Calculated properties

MoIr₂Co (space group Amm2), substitutional platinum impurity at the iridium site (site 2 of 3), 1 in 16 by HSE06 hybrid DFT => DOS within ~0.4 eV of EF 0.402 states/eV per atom, spin polarisation in the vicinity of the Fermi level 24.43 %, net spin magnetization integrated over the cell 14.16 μ_B, maximum local spin moment 2.091 μ_B
Sc₅Pt₄Zn (space group P4/mmm), substitutional palladium impurity at the platinum site (next to 5 Pt, 8 Sc and 1 Zn), 1 in 16 by MACE-MPA-0 (machine-learned potential) => substitution energy 0.6 eV
SrCaSn, (110) thin film, about 11 Å thick by N12-SX => theoretical minimum direct energy gap 0.847 eV
Ba2MgAg7 (space group P-4m2), neutral Mg-on-Ag antisite (site 5 of 5), 30-atom cell by r2SCAN meta-GGA => average outward relaxation of the first-neighbor shell around the defect 0.146 Å, maximum atomic displacement in the host lattice 0.444 Å
TiPtS₄ (space group P3̄m1), neutral antisite titanium on the platinum sublattice, 24-atom cell, from the pure elements by MACE-MPA-0 (machine-learned potential) (remark: doubtful: it includes the strain energy of another functional's geometry) => formation energy E_f -2.0 eV
Fe₅Co₃B₄ (space group Cm), neutral vacant boron site (next to 2 B, 1 Co and 7 Fe), 36-atom cell by HSE06 hybrid DFT => DOS within ~0.4 eV of EF 0.286 states/eV per atom, spin polarisation in the vicinity of the Fermi level -29.67 %, net spin magnetization integrated over the cell 54.58 μ_B, maximum local spin moment 3.096 μ_B
CaNiN (space group P4₂/mmc) by DFT-LDA => DOS within ~0.4 eV of EF 0.482 states/eV per atom
Ta₂WMo₂S₁₀ (space group Cm), 2D slab, 2 layers by HSE06+D3(BJ) => work function 6.1 eV
6R-TaS2 (space group R3m), Bi substituting for S (site 4 of 4), 1 in 16 by HSE06+D3(BJ) => DOS within ~0.4 eV of EF 0.343 states/eV per atom
Ba₂RuAlO₆ (space group Fm3̄m), neutral vacant oxygen site, 30-atom cell by HSE06 hybrid DFT (remark: not the ground state) => theoretical widest DOS gap near the Fermi level EF 0.603 eV, theoretical HOMO-LUMO energy gap ΔEHL 0.000 eV, net spin magnetization integrated over the cell 5 μ_B, maximum local spin moment 1.765 μ_B
Y₂RuCoSi₂ (space group P4̄m2), neutral antisite silicon on the cobalt sublattice, 24-atom cell, from the pure elements by r2SCAN meta-GGA => formation energy E_f 1.3 eV
Ca₈PtIn₂ (space group C2/m), (001) face, 6.7 Å film by r2SCAN meta-GGA => surface energy 0.7 J/m^2
LiZr₂N₃ (space group P3̄m1) by r2SCAN meta-GGA => density ρ 5.399 g/cm3, mean distance to the closest neighbouring atom 2.205 Å, mean nearest-neighbour (NN) distance of zirconium for a coordination number of 6 2.244 Å
Mn₂PtNi₉ (space group P3̄m1) by SevenNet-0 (machine-learned potential) => minimum optical phonon frequency ω_min at the Γ point (imaginary modes negative) 83.36 cm^-1
Ti₂HgCl₄ (space group P1̄), substitutional sulfur impurity at the chlorine site (site 2 of 2), 1 in 16 by DFT-LDA (remark: doubtful: a missing or small moment may come from starting with too little spin, or none) => theoretical HOMO-LUMO energy gap ΔEHL 0.000 eV
Fe₆B₂Si (space group Immm), substitutional manganese impurity at the iron site (10-fold site), 1 in 24 by r2SCAN meta-GGA => lattice parameter a 6.662 Å, cell length b 6.903 Å, lattice constant c 7.844 Å, average distance from the dopant site to its 10 nearest neighbors 2.471 Å, ΔV/V (per-atom volumes) 0.362 %